* amorphous Ga-Zn oxide (Ga:Zn = 2:1), Ga atom (bonded to 4 O at 1.81 to 1.85 Å), defect-free, quenched sample 3: HSE06 on r²SCAN geometries (remark: such values missed their lab check; a learned potential made the glass; the sign means little, as η is near 1) C_Q(⁷¹Ga) 6.0 MHz
* MgAl2O4 spinel (Fd-3m), Ni interstitial (Ni_i): r²SCAN with HSE06 band edges (remark: a lower state may be missing; less sure for a partly filled d or f shell; an unsure finite-size correction; the carriers may be the host's own; a charge may not be stable; the host's gap may be too narrow) (+4/+3) CTL above the VBM 0.51 eV, (+4/+3) CTL below the CBM 6.67 eV, (+3/+2) CTL above the VBM 0.62 eV, (+3/+2) CTL below the CBM 6.56 eV
* single Pb adatom on the Au(100) surface: transition-state theory on r²SCAN+rVV10 (remark: this method missed its lab check on barriers) rate constant k_hop(25 °C) per path, easiest direction 110 s⁻¹, rate constant k_hop(100 °C) per path, easiest direction 12000 s⁻¹, rate constant k_hop(250 °C) per path, easiest direction 2.5e+06 s⁻¹, rate constant k_hop(400 °C) per path, easiest direction 4.8e+07 s⁻¹
* diffusion of the pair of substitutional Si and a vacancy on Ti sites along the Σ13 (510)[001] symmetric tilt grain boundary in rock-salt TiN: RPBE (remark: not checked against measurements) migration activation energy Ea,m parallel to [1-50] 3.67 eV
* baddeleyite-type HfO2, Si–Nb complex (Si_Hf–Nb_Hf), net magnetization 1 μB (q = 0), 2 μB (q = -1), metastable geometry for q = -1: DD-r²SCAN + one-dimensional multiphonon theory with HSE06 coupling (remark: from an extrapolated curve; such values missed their lab check badly, and real capture can be far faster) electron-capture cross section of the 0 charge state at room temperature, direct multiphonon process 5.2e-15 cm²
* the reaction Ni(CH3)Cl* + H* → NiCl* + CH4* on Al-terminated NiAl(100): harmonic transition-state theory on optB88-vdW//rev-vdW-DF2 (remark: the same calculation in rev-vdW-DF2 missed its lab check on barriers) log10 of the forward rate constant in site⁻¹ s⁻¹ at 200 °C and unit coverages 0.7, log10 of the forward rate constant in site⁻¹ s⁻¹ at 300 °C and unit coverages 3.0, log10 of the forward rate constant in site⁻¹ s⁻¹ at 400 °C and unit coverages 4.5, base-10 logarithm of the per-site reverse rate constant in s⁻¹ at 300 °C and unit coverages 5.4
* Al3Sc (Pm-3m), vacancy-mediated K diffusion, at an Al lattice site with a paired Al vacancy, rich limits bounded by the pure elements or by spontaneously forming vacancies, no competing compounds included: optB86b-vdW on r²SCAN geometries (remark: the same calculation in r2SCAN missed its lab check; diffusion in real samples may be far faster) activation energy for diffusion including vacancy formation in the aluminum-rich limit 2.22 eV, activation energy for diffusion including vacancy formation in the scandium-rich limit 1.58 eV
* wurtzite ZnO (P6_3mc), Cu–Al complex (Cu_Zn–Al_Zn), charge +1, spin 1/2, about Cs symmetry, nucleus: Cu with 4 O at 1.92 to 2.18 Å, part of the defect and with the most spin: DD-PBE0 on HSE06 geometries N↑ − N↓ in the atom's Voronoi cell 0.778 electrons